crystal  symmetry  case  theory  Tl p contribution to the monolayer conduction band minimum [%]
Tl2Ge3S4  P-3m1  orbitals: Ge S Tl  r²SCAN+rVV10  52